Computed values

According to r2SCAN, molybdenum (Mo) [Im-3m, no. 229] (+1% uniaxial strain along [111]) has a computed electronic band gap of 0.00 eV. In the lab, unstrained Mo (Im-3m) shows a band gap of 0 eV (a metal, no gap).